First-principles data

HSEsol run on gamma-indium monoselenide (R3m) finished: V/N = 29.4 A^3/atom
PET-OMATPES (a learned potential that was trained on r2SCAN), at its own relaxed structure and not DFT's run on L12 Pd3Sn (Pm-3m) finished: heat of formation = -0.49 eV atom⁻¹
r²SCAN run on xenotime terbium phosphate, structure from r2SCAN with the rVV10 vdW correction finished: ε∞ = 3.14
r²SCAN run on Ti2AlC MAX phase (P6_3/mmc) finished: cohesive energy = 5.93 eV atom⁻¹